Calculated properties

[G0W0 with spin-orbit coupling] AlBiCdMgTe₂ (#44): computed band gap = 0.68 eV
[r2SCAN] K₄MgP₁₄ (#1), non-spin-polarized: computed band gap = 2.24 eV